[PBEsol] SrHfSb2 [R-3m], Si substituting for Sb, 1 in 14: density of states within about 0.4 eV of the Fermi level = 0.276 states/eV per atom